Calculated properties

With r2SCAN, we obtain for the (001) surface of NbRuP (Pnma) (3.6 Å film) a surface energy γ of 2.49 J m⁻².
Calculations on the (100) surface of orthorhombic CaHfS$_3$ (calcium hafnium sulfide) (Pnma) (3.5 Å film) with PET-MAD-S 1.6+D3(BJ) (machine-learned potential) yield a surface energy γ of 1.17 J m⁻².
With r2SCAN+SOC, we obtain for the (100) surface of tetragonal Ba-Ir-Pt-Ga compound BaIrPtGa$_2$ (P4/nmm) (10.9 Å film) a surface energy γ of 1.06 J m⁻².
Calculations on the (100) surface of MnFe2Ni3 (C2/m) (11.1 Å film) with r2SCAN yield a surface energy γ of 2.27 J m⁻².